{"formula": "OH-terminated m-ZrO₂(1̄11) (4.5 bridging OH nm⁻²)", "case": "surface O atom (bonded to 3 Zr, and to Hf of the adsorbate; 0.6 Å below the adsorbate-free surface's top heavy atom) beside intact adsorbed HfI4, coverage 0.75 × 10¹⁴ cm⁻²", "xc": "r²SCAN ΔSCF on r²SCAN+rVV10 geometries", "remark": "its lab check passed, but had no case like this; a bond of the surface opens", "O 1s BE (vs. E_vac of the adsorbate-free surface, one-point calibration to experiment) [eV]": 534.93, "oxygen 1s core-electron binding energy shift (ΔCEBE) from the same level in the substrate [eV]": 0.27, "initial-state term of ΔE_B(O 1s) relative to the substrate line [eV]": 0.47, "final-state component of the O 1s CLS (referenced to the substrate line) [eV]": -0.20}
{"formula": "monoclinic HfO₂(1̄11) hydroxylated to 2.3 bridged and 2.3 terminal OH groups/nm²", "case": "O atom (in C4FeO4; bonded to C; one of 2 alike) of the adsorbed product of the step Fe(CO)5 → Fe(CO)4* + CO, coverage 0.76 × 10¹⁴ cm⁻²", "xc": "HSE06 ΔSCF on r²SCAN+rVV10 geometries", "remark": "its lab check passed, but had no case like this; the product may have lower forms; less sure, as electrons probably drifted into a level that the hole pulls down", "O 1s BE (vs. E_vac of the adsorbate-free surface, one-point calibration to experiment) [eV]": 538.80, "oxygen 1s core-electron binding energy shift (ΔCEBE) from the same level in the substrate [eV]": 3.60}
{"formula": "(101)-oriented α-cristobalite SiO₂ with a single-silanol surface concentration of 4.9 × 10¹⁴ cm⁻²", "case": "surface O atom (bonded to Si, and to Si of the adsorbate; 0.3 Å below the adsorbate-free surface's top heavy atom) beside the adsorbed product of the step O-H* + SiMe(OMe)3 → O-SiMe(OMe)2* + MeOH, coverage 0.61 × 10¹⁴ cm⁻²", "xc": "PBEsol ΔSCF on r²SCAN+rVV10 geometries", "remark": "its lab check passed, but had no case like this; the product may have lower forms", "O 1s BE (vs. E_vac of the adsorbate-free surface, one-point calibration to experiment) [eV]": 538.09, "oxygen 1s core-electron binding energy shift (ΔCEBE) from the same level in the substrate [eV]": 0.14}
{"formula": "hydroxylated α-Al₂O₃(0001) (15.3 bridging OH/nm²)", "case": "O atom (bonded to C and Al; accepting an H bond from O; one of 3 alike) of intact adsorbed Al(OiPr)3, coverage 0.73 × 10¹⁴ cm⁻²", "xc": "HSE06 ΔSCF on r²SCAN+rVV10 geometries", "remark": "its lab check passed, but had no case like this", "O 1s BE (vs. E_vac of the adsorbate-free surface, one-point calibration to experiment) [eV]": 535.51, "oxygen 1s core-electron binding energy shift (ΔCEBE) from the same level in the substrate [eV]": 1.35}